DFT results

Crystal, System, Method, Remark, Formation energy (charge +2) [eV]
N on O's site near the interface of amorphous HfO2 on amorphous InGa3Zn2O8, "1.5 Å into the amorphous InGa3Zn2O8 from interface 1, at a site bonded to 2 Ga + 1 Hf, Fermi level at the VBM of amorphous InGa3Zn2O8, against N2 molecules and O2 molecules", DFT-r2SCAN, one site in one model; includes a wider rearrangement of the stack; not converged with the cell's size; an unsure charge correction; not checked against measurements, 1.07